[r²SCAN] Na6Cu3ZrTi2O12 [C2/m]: atomic volume = 11.0 Å^3/atom
[r²SCAN] FeCo3Ni4 [P4/mmm, No. 123]: atomic volume = 10.8 Å^3/atom
[r²SCAN] In4O [P-3m1, No. 164]: atomic volume = 22.3 Å^3/atom
[r²SCAN] BaY2ReIrH12 [R3m]: atomic volume = 11.4 Å^3/atom
[r2SCAN+rVV10] K2HgZn2GeTe6 [C2/c, No. 15]: atomic volume = 33.6 Å^3/atom
[r²SCAN] Li4Mg4Pt2Au2In3Al [Cmm2, No. 35]: atomic volume = 16.8 Å^3/atom
[r²SCAN] NaSn2S4 [R-3m, No. 166]: atomic volume = 23.1 Å^3/atom
[HSE] Na3In2Hf4N8F [R-3m, No. 166]: atomic volume = 13.3 Å^3/atom
[rev-vdW-DF2] rhombohedral boron monosulfide: atomic volume = 13.7 Å^3/atom
[r²SCAN] Be2Si6H11 [P-1, No. 2]: atomic volume = 16.5 Å^3/atom
[r²SCAN] Ba3Ca2Ge2N6 [C2/m, No. 12]: atomic volume = 18.0 Å^3/atom
[r²SCAN] Na3CaSi8 [P-3m1, No. 164]: atomic volume = 21.7 Å^3/atom